DFT results

Q: What does PET-MAD-S 1.6 (machine-learned potential) give for CaSi2 (I41/amd)?
A: The E − E(R3̄m, form 1) is 14.59 meV atom⁻¹.